* tetragonal Ta6MoPt (I4/mmm, #139), (101) surface, Pt termination above Ta: DFT-r2SCAN work function 4.60 eV
* Ta3SiC2 (P63/mmc), (10-11) surface, ending in Ta over C, Si (out of SiC), 2 Ta (out of 3 Ta), Ta, C (out of SiC) and C: DFT-r2SCAN work function 3.84 eV
* monoclinic Ti2V2C3 (C2/m, #12), (100) surface, a half layer of C termination above Ti: DFT-r2SCAN work function 5.06 eV
* hexagonal TiCuSn (P63mc, #186), (0001) surface, Ti termination above Cu: DFT-r2SCAN work function 3.30 eV
* tetragonal BaNbRhAs2 (I-4m2, #119), (101) surface, As termination above Nb: DFT-r2SCAN work function 4.11 eV
* LaNiPtGa2 (P4/nmm), (001) surface, ending in La over Pt: DFT-r2SCAN work function 2.09 eV
* cubic La21Mn8C12Bi7 (Fm-3m, #225), (100) surface, a half layer of C termination above La5Bi5: DFT-r2SCAN work function 3.09 eV
* cubic BaIrP (P213, #198), (111) surface, a half layer of Ba termination above Ir: DFT-r2SCAN work function 3.16 eV
* tetragonal LaRh2Si2 (I4/mmm, #139), (101) surface, Si termination above Rh: DFT-r2SCAN work function 4.68 eV
* B2 LaCd, (100) surface, Cd termination above La: DFT-r2SCAN work function 3.91 eV
* half-Heusler TaRuSb, (111) surface, Ta termination above Ru: DFT-r2SCAN work function 3.81 eV
* tetragonal ScMn4Al8 (I4/mmm, #139), (100) surface, Al termination above Al and 4 Mn: DFT-r2SCAN work function 4.48 eV
* orthorhombic Sr5Cd2Sb5F (Cmcm, #63), (010) surface, a half layer of Sb termination above 2 Sr: r2SCAN+rVV10 work function 3.43 eV
* orthorhombic La2RhCuZn4 (Amm2, #38), (100) surface, LaCu termination above Zn: DFT-r2SCAN work function 2.51 eV
* Heusler Co2MnSb (Fm-3m, #225), (100) surface, MnSb termination above 2 Co: DFT-r2SCAN work function 3.99 eV
* cubic PdSbSe (P213, #198), (110) surface, Se termination above Pd2SbSe: DFT-r2SCAN work function 5.14 eV
* trigonal Sn4Te5 (P-3m1, #164), (01-11) surface, a half layer of Te termination above Te and Sn: r2SCAN+rVV10 work function 4.61 eV
* cubic La21Mn8Sn7C12 (Fm-3m, #225), (111) surface, La termination above Mn: DFT-r2SCAN work function 2.43 eV
* Ni2GeSi (Pmn21), (010) surface, ending in Ge over 2 Ni: DFT-r2SCAN work function 4.81 eV
* orthorhombic Mn2CoSn (Imm2, #44), (112) surface, Mn2CoSn termination above Mn2CoSn: DFT-r2SCAN work function 4.41 eV
* C15 LaRu2, (100) surface, La termination above 2 Ru: DFT-r2SCAN work function 2.37 eV
* monoclinic Ca2Au2InAl3 (Cm, #8), (001) surface, In termination above Al: DFT-r2SCAN work function 4.13 eV
* orthorhombic W2C (Pbcn, #60), (010) surface, W2C termination above W2C: DFT-r2SCAN work function 4.34 eV [experimental value: W2C (phase not stated): work function = 4.58 eV (Richardson constant 190 A/cm2K2)]
* tetragonal Mg2TiIr5B2 (P4/mbm, #127), (210) surface, Ir2B2 termination above Ir: DFT-r2SCAN work function 5.02 eV
* ThCr2Si2-type HoIr2Si2, (101) surface, Ir termination above Si: DFT-r2SCAN work function 5.10 eV
* monoclinic CuMnTe4 (P2/m, #10), (001) surface, Te termination above Mn: r2SCAN+rVV10 work function 4.51 eV
* orthorhombic Ta3MnRu4 (Pmmm, #47), (011) surface, TaRu termination above TaRu and TaRu: DFT-r2SCAN work function 4.10 eV
* hexagonal MnNiGe (P63/mmc), (0001) surface, ending in Mn over NiGe: DFT-r2SCAN work function 3.29 eV
* Ca5Si3 (I4/mcm), (001) surface, ending in Si over 2 Ca: DFT-r2SCAN work function 4.46 eV
* full-Heusler Ni2MnSb, (111) surface, a half layer of Sb termination above Ni: DFT-r2SCAN work function 4.85 eV
* trigonal TlMo6O17 (P-3m1, #164), (10-11) surface, Mo termination above O: DFT-r2SCAN work function 5.67 eV
* Y2AuIn (P4/mmm), (001) surface, ending in Y over Au: DFT-r2SCAN work function 3.31 eV